First-principles data

Within r2SCAN meta-GGA, Y2ScPd (P4/mmm) is found to have a real part of the dielectric constant at a wavelength of 633 nm of -5.1 and an imaginary part of the relative permittivity at 633 nm of 13.
the Y-Cu-In compound YCu₉In₂ (R3̄m) was studied in r2SCAN meta-GGA, where its real part of the dielectric constant at a wavelength of 633 nm equals -12 and its imaginary part of the relative permittivity at 633 nm equals 17.
the La-Al compound La₅Al₂ (Ibam) was studied in r2SCAN meta-GGA, where its real part of the dielectric constant at a wavelength of 633 nm equals -8.7 and its imaginary part of the relative permittivity at 633 nm equals 26.
Within r2SCAN meta-GGA, the Pd-In-Sn compound PdInSn₂ (P2₁/m) is found to have a real part of the dielectric constant at a wavelength of 633 nm of -18 and an imaginary part of the relative permittivity at 633 nm of 27.
Within r2SCAN meta-GGA, Cu3GeSe3S (Cm) is found to have a real part of the dielectric constant at a wavelength of 633 nm of 5.2 and an imaginary part of the relative permittivity at 633 nm of 5.4.
Within r2SCAN meta-GGA, the Ag-Zn-Ga compound AgZn₆Ga₁₂ (R3̄) is found to have a real part of the dielectric constant at a wavelength of 633 nm of -36 and an imaginary part of the relative permittivity at 633 nm of 32.
the Mg-Bi compound Mg₇Bi (P6̄m2) was studied in r2SCAN meta-GGA, where its real part of the dielectric constant at a wavelength of 633 nm equals -31 and its imaginary part of the relative permittivity at 633 nm equals 26.
platinum lead selenide (Pt₃Pb₂Se₂) (Cmcm) was studied in r2SCAN meta-GGA, where its real part of the dielectric constant at a wavelength of 633 nm equals 7.4 and its imaginary part of the relative permittivity at 633 nm equals 19.
the La-Rh-Pd compound La₂Rh₂Pd (Immm) was studied in r2SCAN meta-GGA, where its real part of the dielectric constant at a wavelength of 633 nm equals 7.6 and its imaginary part of the relative permittivity at 633 nm equals 27.
Sc₆Au₂ON (Fm3̄m) was studied in r2SCAN meta-GGA, where its real part of the dielectric constant at a wavelength of 633 nm equals 5.8 and its imaginary part of the relative permittivity at 633 nm equals 20.
Within r2SCAN meta-GGA, Y4Ru3Au (P4/mmm) is found to have a real part of the dielectric constant at a wavelength of 633 nm of -0.75 and an imaginary part of the relative permittivity at 633 nm of 12.
Within r2SCAN+rVV10, AgI₂Br₄ (P1) is found to have a real part of the dielectric constant at a wavelength of 633 nm of 1.2 and an imaginary part of the relative permittivity at 633 nm of 17.
Within r2SCAN meta-GGA, the Ca-Pd-Zn compound CaPd₂Zn₂ (I4/mmm) is found to have a real part of the dielectric constant at a wavelength of 633 nm of -13 and an imaginary part of the relative permittivity at 633 nm of 11.
Within r2SCAN meta-GGA, yttrium ruthenium gallium silicide (Y₃RuGa₃Si₂) (P6̄2m) is found to have a real part of the dielectric constant at a wavelength of 633 nm of 11 and an imaginary part of the relative permittivity at 633 nm of 18.
Within r2SCAN meta-GGA, the Sc-Hf-Ga compound Sc₅HfGa₆ (Immm) is found to have a real part of the dielectric constant at a wavelength of 633 nm of -2.5 and an imaginary part of the relative permittivity at 633 nm of 26.
W2IrB2 (Immm) was studied in r2SCAN meta-GGA, where its real part of the dielectric constant at a wavelength of 633 nm equals 0.58 and its imaginary part of the relative permittivity at 633 nm equals 30.